{"compound": "BiPd7Te2(100) surface", "space_group": "I4/mmm", "system": "6.5 Å slab", "method": "DFT-HSE06", "calculated E_gap [eV]": 0.00}
{"compound": "GaPd2Sc(10-10) surface", "space_group": "P63/mmc", "system": "11.1 Å slab", "method": "DFT-HSE06", "calculated E_gap [eV]": 0.00}